Calculated properties

- monoclinic hafnium dioxide, complex formed by a Ta-on-Hf substitution and N at an interstitial site, charge +1, spin 1/2, about C1 symmetry, nucleus: Ta with 7 O at 2.00 to 2.27 Å and 1 N at 2.10 Å, part of the defect, 2.1 Å from the atom with the most spin: hybrid DFT (HSE06) (remark: transition-metal guests' couplings missed their lab check; this charge is never the stable one; the PAW potential made test molecules' isotropic parts too large; the isotropic part lacks core polarization; in a test radical the isotropic part was over 25% off the all-electron value) A_iso(¹⁸¹Ta) -34.9 MHz
- monoclinic zirconium oxide, complex formed by a N-on-O substitution and a Ta-on-Zr substitution, charge -1, spin 1/2, on the O site with 4 Zr at a mean 2.21 Å, about C1 symmetry, nucleus: Ta with 6 O at 2.06 to 2.26 Å and 1 N at 2.11 Å, part of the defect and with the most spin: DD-PBE0 on HSE06 geometries (remark: transition-metal guests' couplings missed their lab check; much of the isotropic part may be the PAW potential's error; the PAW potential made test molecules' isotropic parts too large; the orbital term is left out, and may be large; the isotropic part lacks core polarization) A_iso(¹⁸¹Ta) -431 MHz
- HZO (HfZrO4) [Pc], complex formed by a La-on-Hf substitution and a Ta-on-Hf substitution, polar orthorhombic phase, Hf and Zr in alternate (001) planes, charge -1, spin 1/2, about C1 symmetry, nucleus: Ta with 7 O at 1.97 to 2.32 Å, part of the defect and with the most spin: PBEsol on HSE06 geometries (remark: transition-metal guests' couplings missed their lab check; much of the isotropic part may be the PAW potential's error; the PAW potential made test molecules' isotropic parts too large; the orbital term is left out, and may be large; the isotropic part lacks core polarization) A_iso(¹⁸¹Ta) -227 MHz